{"compound": "CuNiP2Sr2", "space_group": "P-6m2, #187", "method": "HSE06", "bulk modulus [GPa]": 75}